Simulation summary

According to r²SCAN with HSE06 band edges, interstitial Ga in BaGa4O7 (space group Pmn21) (remark: further charges may be stable) has a no. of unpaired e⁻ (charge +3) of 0.00, a no. of unpaired e⁻ (charge +2) of 1 and a no. of unpaired e⁻ (charge +1) of 0.00.
According to HSE06 on a learned potential's paths, P_i migration in Ba2SrAl2P4 (space group C2/m) (path: the easiest) has a diffusion energy barrier of 0.58 eV.